Computed values

When a freestanding (010)-oriented nonpolar Pbcn HfO2 thin film with a thickness of 6 cation layers (indexed with a = 4.9 Å, b = 5.7 Å, c = 5.2 Å, coverage of 2 H2O per 25 Å² on each surface) is calculated with HSE06 on r²SCAN+rVV10 geometries (remark: the same calculation in r2SCAN+rVV10 missed its lab check; it may have no barrier to the lower form; only metastable), the surface energy (mean of both faces, relative to the crystal and free H2O at 0 K) is -0.03 J/m² and the energy change from the bare film (per H2O taken up, negative if favorable) is -1.151 eV.